When a neutral Ge vacancy defect (Vac_{Ge}) in Ge3N8Si3 (R3, no. 146) (28 atoms per supercell, pure elements as reference) is calculated with LDA (remark: doubtful: it includes the strain energy of another functional's geometry), the E_f is 8.6 eV.

We ran GGA-PBE on a neutral Se-on-Te antisite in Cr2SeTe (P-3m1) (32-atom cell, from the pure elements) and found that its E_f is -0.6 eV.

We ran GGA-PBE on a neutral Y vacancy defect (Vac_{Y}) in O4TaY (P2_1, no. 4) (24 atoms per supercell, pure elements as reference) and found that its E_f is 12.2 eV.

We ran GGA-PBEsol on a neutral interstitial H atom (H_{i}) in In2Ru (Fddd, no. 70) (24-atom cell, In-rich growth conditions) and found that its E_f is 0.3 eV.

We ran SevenNet-l3i5+D3(BJ) (machine-learned potential) on a neutral Hf vacancy in LaAgHf2O6 (Pmn21) (40-atom cell, from the pure elements) and found that its E_f is 13.2 eV.

When a neutral Sb vacancy defect (Vac_{Sb}) in Au3Sb4Y3 (I-43d, no. 220) (40 atoms per supercell, pure elements as reference) is calculated with GGA-PBEsol, the E_f is 2.7 eV.

When a neutral Al-on-N antisite (site 1 of 2) in Hf4AlN3 (P63/mmc) (48-atom cell, from the pure elements) is calculated with MACE-MPA-0 (machine-learned potential), the E_f is 6.5 eV.

When a neutral native C interstitial (C_{i}) in C5HfTa4 (Immm, no. 71) (30 atoms per supercell, pure elements as reference) is calculated with r²SCAN (remark: doubtful: it includes the strain energy of another functional's geometry), the E_f is 4.9 eV.